Simulation summary

| Crystal | Case | Theory | Nearest-neighbour distance dNN of Ru (neighbour: Zn), charge +2 [Å] | Nearest-neighbour distance dNN of Ru (neighbour: Zn), charge +1 [Å] | Nearest-neighbour distance dNN of Ru (neighbour: Zn), charge 0 [Å] | Nearest-neighbour distance dNN of Ru (neighbour: S), charge -1 [Å] | Nearest-neighbour distance dNN of Ru (neighbour: S), charge -2 [Å] |
|---|---|---|---|---|---|---|---|
| zincblende zinc sulfide | interstitial Ru | DFT-r2SCAN | 2.60 | 2.54 | 2.49 | 2.31 | 2.34 |